a free-standing (100) film of 8 cation layers cut from tetragonal (P42/nmc) HfO2, indexed on a 3.6 × 3.6 × 5.2 Å cell, with 1 × (O replaced by NH) on each face per 37 Å² cell by r2SCAN+rVV10 (remark: not checked against measurements; it may have no barrier to the lower form; sensitive to the arrangement of H; only metastable; the k-mesh can miss a band edge) => average ionization potential of the two surfaces 5.86 eV, EA (average of both surfaces) 1.57 eV, calculated band gap (counting any surface states) 4.3 eV